When unstrained ZnO (hexagonal, P63mc) is measured, the density is 5606 kg/m³ (293 K). Within r²SCAN, ZnO (F-43m) (+1.6% biaxial strain in the (110) plane) is found to have a density of 5.600 g/cm³, a mean distance to the nearest neighbour of 1.986 Å, a shortest distance from Zn to its first shell of neighbours of 1.986 Å, a longest distance from Zn to its first shell of neighbours of 1.989 Å and a strain normal to the (110) plane of -1.622 %.

Within HSE06, GaAl3N3P (Cm) is found to have an energy of formation of -0.82 eV/atom.

Within HSE06, FrMnBr2Cl (Cmcm) (remark: not the ground state) is found to have a volume of 34.2 Å³/atom.

Within r²SCAN, ordered Sn0.25Si0.75 (Cm) (+1.5% biaxial strain in the (001) plane) is found to have a calculated band gap of 0.49 eV.

Within HISS, HfZrTiS6 (P3m1) (-0.75% uniaxial strain along [11-20]) is found to have a calculated smallest direct gap of 1.647 eV.

Within r²SCAN, FeNiP (P-62m) (+3.6% shear strain between [11-20] and [0001]) is found to have a lowest optical phonon at the zone centre (negative if imaginary) of 120.0 cm⁻¹.

InMnSn (P4/nmm) was studied in PET-OMat-S (machine-learned potential), where its shear modulus (Hill average) equals 30.45 GPa, its Young's modulus (Hill average) equals 77.10 GPa, its elastic constant C11 equals 80.76 GPa, its elastic constant C12 equals 41.19 GPa, its elastic constant C13 equals 27.89 GPa and its elastic constant C33 equals 148.6 GPa.

Ga2SiSe (I-42d) was studied in r2SCAN+D3(BJ), where its mean electronic relative permittivity equals 10.97 and its long-wavelength refractive index (mean over directions) equals 3.312.

RaMg2S2O (Immm) was studied in PBEsol, where its lowest optical phonon at the zone centre (negative if imaginary) equals -83.69 cm⁻¹, its mean electronic relative permittivity equals 4.947 and its long-wavelength refractive index (mean over directions) equals 2.224.

Within optPBE-vdW, antiperovskite Sc3InN is found to have a density of states within about 0.4 eV of the Fermi level of 0.487 states/eV per atom.

Within r2SCAN+rVV10, NaTlS (P4/nmm) is found to have a density of 5.810 g/cm³, a mean distance to the nearest neighbour of 2.803 Å, a lattice constant a of 4.681 Å, a lattice constant c of 6.767 Å and a mean distance from the Na site to its 8 nearest neighbours of 3.055 Å.

Within MACE-MPA-0 (machine-learned potential), YAgSe2 (P2/m) is found to have a shear modulus (Hill average) of 16.79 GPa, a Young's modulus (Hill average) of 44.29 GPa, a Poisson's ratio (Hill average) of 0.319, a longitudinal speed of sound in a polycrystal of 3.409 km/s, a transverse speed of sound in a polycrystal of 1.757 km/s and an elastic Debye temperature of 195.1 K.

Within HSE06, PdPtAuCu2 (Cm) is found to have a volume of 14.4 Å³/atom.

Fe6TlGe (P4/mmm) was studied in PBEsol, where its transverse speed of sound in a polycrystal equals 2.562 km/s and its elastic Debye temperature equals 368.5 K.

Within LDA, ordered In0.75Ga0.25As0.25P0.25Sb0.5 (Cm) (-1.5% biaxial strain in the (001) plane, other dimensions held) is found to have an energy relative to the unstrained cell of 5.386 meV/atom and a mean in-plane stress, positive in tension of -2.106 GPa.

TiAuAl (P-6m2) was studied in r²SCAN, where its volume equals 16.5 Å³/atom.